1. reaction Ti(N(CH3)2)3(Cp)* + H* → Ti(N(CH3)2)3* + CpH* on Si-terminated C49-TiSi2(021) (axes a < c < b): optB88-vdW//rev-vdW-DF2 (remark: the same calculation in rev-vdW-DF2 missed its lab check; the path may rise further; only an estimate, as no saddle converged) activation barrier from the separately adsorbed reactants 1.76 eV